compound; symmetry; system; method; remark; result
cubic hafnium nitride HfN; Fm-3m, #225; aluminum impurity atoms dissolved, rich limits set by the pure elements or spontaneous vacancies, ignoring other compounds; RPBE on r²SCAN geometries; not checked against measurements; "activation energy for interstitial diffusion at equilibrium under Hf-rich conditions, referenced to the most stable site 9.22 eV; activation energy for interstitial diffusion at equilibrium under N-rich conditions, referenced to the most stable site 9.99 eV"
NiSi; Pnma; dissolved Mg, rich limits set by the pure elements or spontaneous vacancies, ignoring other compounds; RPBE on r²SCAN geometries; not checked against measurements; "activation energy for interstitial diffusion at equilibrium under Ni-rich conditions, referenced to the most stable site 4.79 eV; activation energy for interstitial diffusion at equilibrium under Si-rich conditions, referenced to the most stable site 3.86 eV"
cubic cobalt silicide CoSi2; Fm-3m, #225; gold impurity atoms dissolved, rich limits set by the pure elements or spontaneous vacancies, ignoring other compounds; optB86b-vdW on r²SCAN geometries; "not checked against measurements; a lower, disordered structure isn't counted; this route is in doubt"; "activation energy for interstitial diffusion at equilibrium under Co-rich conditions, referenced to the most stable site 3.03 eV; activation energy for interstitial diffusion at equilibrium under Si-rich conditions, referenced to the most stable site 3.81 eV"
Ta2N; P-31m; dissolved Al, rich limits set by the pure elements or spontaneous vacancies, ignoring other compounds; PBEsol on r²SCAN geometries; not checked against measurements; "activation energy for interstitial diffusion at equilibrium under Ta-rich conditions, referenced to the most stable site 6.46 eV; activation energy for interstitial diffusion at equilibrium under N-rich conditions, referenced to the most stable site 8.04 eV"
Ti2N; P42/mnm; dissolved Mn, rich limits set by the pure elements or spontaneous vacancies, ignoring other compounds; PBEsol on r²SCAN geometries; not checked against measurements; "activation energy for interstitial diffusion at equilibrium under Ti-rich conditions, referenced to the most stable site 2.13 eV; activation energy for interstitial diffusion at equilibrium under N-rich conditions, referenced to the most stable site 4.34 eV"
orthorhombic titanium silicide TiSi2; Fddd, #70; germanium impurity atoms dissolved, rich limits set by the pure elements or spontaneous vacancies, ignoring other compounds; optB86b-vdW on r²SCAN geometries; not checked against measurements; "activation energy for interstitial diffusion at equilibrium under Ti-rich conditions, referenced to the most stable site 3.79 eV; activation energy for interstitial diffusion at equilibrium under Si-rich conditions, referenced to the most stable site 2.96 eV"
cubic titanium nitride TiN; Fm-3m, #225; cobalt impurity atoms dissolved, rich limits set by the pure elements or spontaneous vacancies, ignoring other compounds; optB86b-vdW on r²SCAN geometries; not checked against measurements; "activation energy for interstitial diffusion at equilibrium under Ti-rich conditions, referenced to the most stable site 4.17 eV; activation energy for interstitial diffusion at equilibrium under N-rich conditions, referenced to the most stable site 6.12 eV"
tetragonal tungsten silicide WSi2; I4/mmm, #139; silver impurity atoms dissolved, rich limits set by the pure elements or spontaneous vacancies, ignoring other compounds; PBEsol on r²SCAN geometries; "not checked against measurements; may not be converged with the cell's size; this route is in doubt"; "activation energy for interstitial diffusion at equilibrium under W-rich conditions, referenced to the most stable site 7.67 eV; activation energy for interstitial diffusion at equilibrium under Si-rich conditions, referenced to the most stable site 7.26 eV"